Computed values

SrZrN$_{2}$ [P4/nmm, #129] by HSE -> theoretical lowest direct bandgap 2.31 eV
Cs$_{2}$NaBiCl$_{6}$ [I4/m, #87] by HSE -> theoretical lowest direct bandgap 4.89 eV
cubic perovskite LiSrH$_{3}$ by HSE -> theoretical lowest direct bandgap 3.95 eV
CaInBrCl2 [Cmcm] by HSE -> theoretical lowest direct bandgap 4.05 eV
NaAlF4 [Cmcm] by HSE -> theoretical lowest direct bandgap 9.25 eV
BaMg(CO$_{3}$)$_{2}$ [R$\bar{3}$, #148] by r²SCAN -> theoretical lowest direct bandgap 4.98 eV
tetragonal CsAuCl3 perovskite [I4/mmm] by HSE -> theoretical lowest direct bandgap 1.03 eV
cubic SrF$_{2}$ by HSE -> theoretical lowest direct bandgap 9.12 eV
Pb$_{2}$OF$_{2}$ [P4$_{2}$/nmc, #137] by r²SCAN+rVV10 -> theoretical lowest direct bandgap 3.46 eV
Na2V3O6F5 [Cc] by HSE -> theoretical lowest direct bandgap 3.65 eV
La$_{2}$YbS$_{4}$ [I$\bar{4}$2d, #122] by HSE -> theoretical lowest direct bandgap 1.73 eV
CsPbBiS3 [P3m1] by HSE -> theoretical lowest direct bandgap 1.77 eV, theoretical fundamental gap including spin–orbit effects 1.12 eV